First-principles data

Task: estimate the r2SCAN result for ordered Mg₀.₄Cd₀.₆S (#160) (+1.5% biaxial strain in the (0001) plane).
Answer: E_strain 3.482 meV per atom and direction-averaged in-plane stress σip (positive for tension) 1.515 GPa

Task: estimate the r2SCAN+rVV10 result for AlSiTe₃ (#12) (+1.5% biaxial strain in the (001) plane).
Answer: E_strain 5.079 meV per atom and direction-averaged in-plane stress σip (positive for tension) 1.796 GPa

Q: What does rigid-ion Morse (force field) give for Al2O3 (Cmc21) (+3% biaxial strain in the (001) plane, other dimensions held)?
A: The E_strain is 11.59 meV per atom and the direction-averaged in-plane stress σip (positive for tension) is 5.451 GPa.

Task: estimate the BLYP result for TiGeO₄ (#65) (-0.75% uniaxial strain along [001]).
Answer: E_strain 0.680 meV per atom and uniaxial tensile stress (negative in compression) -2.755 GPa

Task: estimate the LDA result for RbHS (P21/m) (+1.5% biaxial strain in the (010) plane).
Answer: E_strain 0.776 meV per atom and direction-averaged in-plane stress σip (positive for tension) 0.344 GPa

Task: estimate the rVV10 result for ZrP₂O₆F₂ (#164) (+2% biaxial strain in the (0001) plane).
Answer: E_strain 6.060 meV per atom and direction-averaged in-plane stress σip (positive for tension) 3.565 GPa

Task: estimate the PET-OMAD-S+D3(BJ) (machine-learned potential) result for indium gallium zinc oxide (#160) (+1% biaxial strain in the (10-10) plane).
Answer: E_strain 1.677 meV per atom and direction-averaged in-plane stress σip (positive for tension) 2.312 GPa

Task: estimate the PBEsol+D3 result for Na₂HgO₂ (#139) (-1.5% uniaxial strain along [100], other dimensions held).
Answer: E_strain 0.850 meV per atom and uniaxial tensile stress (negative in compression) -1.288 GPa

Q: What does r2SCAN give for Al₄NAs₃ (#38) (+2% biaxial strain in the (010) plane)?
A: The E_strain is 7.832 meV per atom and the direction-averaged in-plane stress σip (positive for tension) is 3.217 GPa.

Task: estimate the r2SCAN result for Au2Ga2Te3Se (C2) (-3.6% biaxial strain in the (001) plane, other dimensions held).
Answer: E_strain 30.97 meV per atom and direction-averaged in-plane stress σip (positive for tension) -5.202 GPa

Task: estimate the r2SCAN result for OsGa₃ (#136) (-2.4% biaxial strain in the (001) plane).
Answer: E_strain 16.49 meV per atom and direction-averaged in-plane stress σip (positive for tension) -6.415 GPa

Q: What does LDA give for In2S3 (C2/m) (+3% biaxial strain in the (001) plane, other dimensions held)?
A: The E_strain is 14.76 meV per atom and the direction-averaged in-plane stress σip (positive for tension) is 3.268 GPa.

Task: estimate the PBEsol result for ordered Ge₂.₅Si₀.₅N₄ (#216) (-0.75% biaxial strain in the (111) plane).
Answer: E_strain 2.157 meV per atom and direction-averaged in-plane stress σip (positive for tension) -4.835 GPa

Q: What does rVV10 give for In3Ga5Se5S3 (P3m1) (-0.75% biaxial strain in the (0001) plane)?
A: The E_strain is 0.876 meV per atom and the direction-averaged in-plane stress σip (positive for tension) is -0.723 GPa.

Task: estimate the PET-OMat-S (machine-learned potential) result for Zn₆TiO₈ (#225) (+1.5% uniaxial strain along [111], other dimensions held).
Answer: E_strain 1.686 meV per atom and uniaxial tensile stress (negative in compression) 3.303 GPa

Task: estimate the PET-MAD-S 1.6 (machine-learned potential) result for MoTiSiGe₃ (#5) (-0.75% biaxial strain in the (010) plane).
Answer: E_strain 2.131 meV per atom and direction-averaged in-plane stress σip (positive for tension) -3.002 GPa